According to r²SCAN, an O atom (bonded to 1 In, 2 Ga and 1 Zn; 2.58 Å from the defect) at an O vacancy holding one H (charge -1; as H on metal; the missing O was bonded to 1 In, 1 Ga and 1 Zn; nearest metals In at 1.5 Å, Ga at 1.6 Å, Ga at 2.6 Å, Ga at 3.5 Å and Ga at 3.6 Å) in InGaZnO4 (amorphous) (remark: not checked against measurements; a learned potential made the glass; the structure isn't a minimum in HSE06; metals trap two of the electrons, and in HSE06 such forms are almost never as stable as charge +1; without the cell's charged background, about 0.2 eV higher per unit of positive charge; with the core hole its sign may differ) has an initial-state contribution to the O 1s binding energy shift from the average over O atoms in the defect-free film of -0.28 eV and an O 1s BE shift (initial state only, same atom, defective minus pristine) of -0.21 eV.